First-principles data

| Crystal | Symmetry | System | Theory | Remark | Result |
|---|---|---|---|---|---|
| SnLa3O2 | I4/mmm | neutral interstitial lanthanum (La_i), supercell size: 30 atoms | r2SCAN+SOC | - | density of states within about 0.4 eV of the Fermi level 0.434 states/eV per atom |
| RuAsSe | P21 | carbon-for-arsenic substitution (CAs) (site 1 of 2), substitution level 1/12 | PBEsol | doubtful | net spin moment of the cell 0.314 μB; largest spin moment on one atom 0.069 μB |
| Ta5ZrC6 | P2/m | neutral carbon-site vacancy (VC) (site 3 of 4), relative to the pure elements, supercell of 24 atoms | PET-OMat-S (machine-learned potential) | - | formation energy 0.45 eV |
| ordered In0.75Ga0.25P0.25Sb0.75 | P1 | - | HSE06 | - | calculated widest gap near the Fermi level 0.366 eV; calculated gap between filled and empty levels 0.366 eV |
| ordered PbSe0.25Te0.75 | Pm | - | LDA | - | calculated gap between filled and empty levels 0.129 eV |
| BiCuBa | P63/mmc | tin-for-bismuth substitution (SnBi), substitution level 1/8 | optB88-vdW | - | substitution energy 0.50 eV |
| Fe4Mo3NbTi4 | P2/m | - | r2SCAN | - | density of states within about 0.4 eV of the Fermi level 0.964 states/eV per atom |
| AuAsO4 | C2/c | - | HSE06 | - | calculated band gap 3.72 eV |
| B2 Mo0.5W0.5 | - | - | r2SCAN | - | volume 15.8 Å³ per atom |
| ordered In0.8Al0.2P0.2Sb0.8 (010) | Imm2 | 11.2-Å-thick slab | HSE06 | - | ionization potential 4.83 eV |
| BiNaK2 (10-10) | P63/mmc | 4.9-Å-thick slab | PBEsol | - | electron affinity 1.78 eV |
| AgZn2MgCu14Ca6 | R3m | - | r2SCAN | - | density of states within about 0.4 eV of the Fermi level 0.448 states/eV per atom; energy of mixing from Ca3Cu7MgZn and Ca3Cu7ZnAg in the R-3m structure -1.864 meV/atom |